Computed values

| Formula | Symmetry | Functional | Result |
|---|---|---|---|
| Bi2Se3 | P21/m, no. 11 | r2SCAN shifted to the HSE06 gap + SOC | n (E ∥ b, λ = 589 nm) 4.18; refractive index at 589 nm normal to the bc plane 4.30; nc(589 nm) 4.75 |
| CaMn4O8 | C2/m, no. 12 | r2SCAN+U shifted to the HSE06 gap | refractive index at 589 nm at 53° to the c axis 1.94; 589 nm refractive index along an indicatrix axis inclined at 13° to a 2.22; n (E ∥ b, λ = 589 nm) 2.31 |
| Bi2ZnO4 | P42/mbc, no. 135 | r2SCAN shifted to the HSE06 gap | RI at 589 nm (polarization ⊥ c) 2.27; nc(589 nm) 2.25 |
| PON | Cc | r2SCAN shifted to the HSE06 gap | n (E ∥ b, λ = 589 nm) 1.76; 589 nm refractive index along an indicatrix axis inclined at 23° to a 1.80; refractive index at 589 nm at 15° to the c axis 1.87 |